Computed values

formula & symmetry & functional & volume [Å³ per atom] \\
\hline
tetragonal SrVO$_2$H & #123 & PBEsol & 10.9 \\